Computed values

| formula | space group | method | remark | excess enthalpy over a mechanical mixture of P6̄2m CaHgP and P6̄2m CaHgAs [meV per atom] |
|---|---|---|---|---|
| Ca₃Hg₃AsP₂ | P6̄2m | PET-MAD-S 1.6 (machine-learned potential) | doubtful: the cell and its end members may not have kept one structure | -8.125 |
| Ca₃Hg₃As₂P | P6̄ | PBE+D3(BJ) | doubtful: it includes the strain energy of another functional's geometry | 1.143 |